Simulation summary

| compound | theory | result |
|---|---|---|
| O–Si⁴⁺–O hop of B around site 14 (∠Si–O–Si = 120° and 162°) in a-SiO2 with one V_O | r2SCAN (VASP, on a learned potential's structure) | energy after the jump minus energy before -1.78 eV; E_mig 0.81 eV |
| oxygen on a monolayer of Tc on Nb(110) | PET-MAD (a learned potential) | E_ad of O at 1/4 ML coverage -4.87 eV; differential adsorption energy of oxygen on going from 1/4 to 1/2 monolayer -4.02 eV; energy of adsorption of additional oxygen from 1/2 up to 1 monolayer coverage -3.46 eV; ω_⊥ of adsorbed O at θ = 1/4 ML 267 cm⁻¹ |